Calculated properties

| formula | system | theory | remark | result |
|---|---|---|---|---|
| grain boundary diffusion of S along the Σ3(111)[1-10] symmetric tilt boundary of fcc Ir | - | RPBE | the same calculation in r2SCAN missed its lab check | substitutional S energy relative to the most stable S site there 0.00 eV; excess energy of the S_Ir–V_Ir defect complex over the most favorable S state there 0.42 eV |
| diffusive transport of sulfur along the Ir(111)/TiN(111) coincidence interface (TiN terminated by N) | 16:13 lattice match, 13.9° rotation, strains of 0.8% and 0.8% in TiN | GGA-PBEsol | the same calculation in r2SCAN missed its lab check; an idealized interface | substitutional S energy relative to the most stable S site there 0.34 eV; excess energy of the S_Ir–V_Ir defect complex over the most favorable S state there 1.13 eV; S interstitial(cy) energy relative to the S ground-state configuration there 0.00 eV |